formula	method	remark	result
the reaction CH2C(C)CH2* → CH2CC* + CH2* on Ru(10-11)	harmonic transition-state theory on rev-vdW-DF2	this method missed its lab check on barriers	log10 of the forward rate constant in s⁻¹ (200 °C) 6.2; log10 of the forward rate constant in s⁻¹ (300 °C) 7.5; log10 of the forward rate constant in s⁻¹ (400 °C) 8.4; log10 of the backward rate constant in s⁻¹ (300 °C, per site at unit coverages) 5.7
elementary step *MoF6 + *BH2 → *MoF5 + *BH2F on the Mo(110) surface	harmonic transition-state theory on r²SCAN+rVV10//rev-vdW-DF2	the same calculation in rev-vdW-DF2 missed its lab check on barriers; an adsorbed state has a lower form, perhaps behind a barrier; the path may rise further; a lower minimum lies just before the saddle; only an estimate, as no saddle converged; further bonds break past the saddle	log10 of the forward rate constant in s⁻¹ (200 °C, per site at unit coverages) 11.4; log10 of the forward rate constant in s⁻¹ (300 °C, per site at unit coverages) 11.6; log10 of the forward rate constant in s⁻¹ (400 °C, per site at unit coverages) 11.8